Simulation summary

According to optB88-vdW//rev-vdW-DF2, Co(Me-amd)2 adsorbed on Si-terminated CoSi2(111) precovered with 8.1 Cl per nm² (1.49 nm² cell, Me-amd: N,N'-dimethylacetamidinate) (remark: the same calculation in rev-vdW-DF2 missed its lab check on clean surfaces; the surface itself rearranges; includes a transfer of charge that depends on the cell, and is probably overstated) has an adsorption energy (negative values indicate binding) of -2.05 eV.

At the rev-vdW-DF2 level, AlClF2 adsorbed on Al/Ru-terminated RuAl(110) (remark: this method missed its lab check; some starts fell apart, so it may be short-lived) shows an adsorption energy (negative values indicate binding) of -2.02 eV and a formation energy w.r.t. Al(s) + HCl(g) + HF(g) + H₂(g) of -5.51 eV.

At the r2SCAN+rVV10//rev-vdW-DF2 level, atomic I adsorbed on Al-terminated γ-TiAl(110) precovered with 7.3 I per nm² (1.37 nm² cell) (remark: the same calculation in rev-vdW-DF2 missed its lab check on clean surfaces; the surface itself rearranges; the layer has a lower arrangement that the search missed; the search may have missed a lower arrangement of the layer; may include a further rebuilding of the surface; the slab's lower magnetic state isn't used) shows an adsorption energy (negative values indicate binding) of -2.24 eV.

At the RPBE-D3//r2SCAN+rVV10 level, Ru(EtCp)2 adsorbed on fluorinated bixbyite Y2O3(111), with 3.1 bridging F per nm² (coverage 0.52 per nm², intact) (remark: not checked against measurements) shows an E_ads (negative for stable adsorption) of -1.21 eV.

According to rev-vdW-DF2, NO on Mo(110) with 1.8 preadsorbed CH₂CHCHCH₂ per nm² (1.12 nm² cell) (remark: this method missed its lab check on clean surfaces; the layer rearranges into a lower form than its reference) has an adsorption energy (negative values indicate binding) of -3.91 eV and an adsorption energy relative to that on the clean surface (positive = destabilized) of -0.09 eV.

At the rev-vdW-DF2 level, Al(CH3CH(CH2)CH3)3 adsorbed on Al/Ni-terminated NiAl(110) precovered with 1.2 acac per nm² (1.64 nm² cell, acac: acetylacetonate) (remark: this method missed its lab check on clean surfaces) shows an adsorption energy (negative values indicate binding) of -1.31 eV.

According to HSE06-D3//r2SCAN+rVV10, RuCp2 adsorbed on fluorinated wurtzite ZnO(0001), with 5.6 bridging F per nm² (coverage 0.92 per nm², intact) (remark: not checked against measurements; the slab has an unscreened polarization field; a bond of the surface opens) has an E_ads (negative for stable adsorption) of -1.24 eV.

According to rev-vdW-DF2, CH₃ on rhodium(111) with a Me-amd precoverage of 2.5 per nm² (1.57 nm² cell, Me-amd: N,N'-dimethylacetamidinate) (remark: this method missed its lab check on clean surfaces) has an adsorption energy (negative values indicate binding) of -2.07 eV.

At the optB88-vdW//rev-vdW-DF2 level, Co(CO)₃(NO) adsorbed on the H-precovered (12.8 nm⁻²), Co/Si-terminated CoSi(100) surface (1.17 nm² cell) (remark: the same calculation in rev-vdW-DF2 missed its lab check on clean surfaces; the layer rearranges into a higher form than its reference, and a lower one may exist; an adsorbed state may be short-lived; it may split as it lands) shows an adsorption energy (negative values indicate binding) of -0.65 eV.

At the r2SCAN+rVV10//rev-vdW-DF2 level, Al(CH₃)₂Cl adsorbed on aluminum-terminated Al₃Ti(110) after deposition of 17.1 at./nm² of aluminum (1.4 nm² cell) (remark: the same calculation in rev-vdW-DF2 missed its lab check on clean surfaces) shows an adsorption energy (negative values indicate binding) of -0.90 eV.

At the r2SCAN+rVV10//rev-vdW-DF2 level, AlI₃* on Al₃Ta(110) (Al-terminated) with 17.9 Ta per nm² pre-adsorbed (1.4 nm² cell) (remark: the same calculation in rev-vdW-DF2 missed its lab check on clean surfaces; an adsorbed state may be short-lived; it may split as it lands) shows an adsorption energy (negative values indicate binding) of -4.78 eV and an adsorption energy relative to that on the clean surface (positive = destabilized) of -2.04 eV.

According to optB88-vdW//rev-vdW-DF2, H2 adsorbed on Ru(10-15) precovered with 2.4 PhEt per nm² (1.69 nm² cell, PhEt: ethylbenzene) (remark: the same calculation in rev-vdW-DF2 missed its lab check on clean surfaces; an adsorbed state may be short-lived; it may split as it lands) has an adsorption energy (negative values indicate binding) of -0.11 eV.